Simulation summary

crystal, space group, method, result
Pr2Rh2Cu, No. 64, r2SCAN, average volume per atom 20.9 A^3/atom
CaCu3Mn2Ru2O12(1 1 1) surface, No. 201, r2SCAN, surface formation energy 1.74 J/m^2